Calculated properties

BAlN2 (P3m1, no. 156) was studied in PBE, where its density equals 3.288 g/cm³, its mean distance to the nearest neighbour equals 1.670 Å, its lattice constant a equals 2.857 Å, its lattice constant c equals 14.10 Å and its mean distance from the B site to its 4 nearest neighbours equals 1.686 Å.
Within LDA, YSc2Al2N5 (Imm2, no. 44) is found to have a density of 4.753 g/cm³, a mean distance to the nearest neighbour of 2.116 Å, a lattice constant a of 3.065 Å, a lattice constant b of 4.482 Å, a lattice constant c of 15.40 Å and a mean distance from the Al site to its 6 nearest neighbours of 2.153 Å.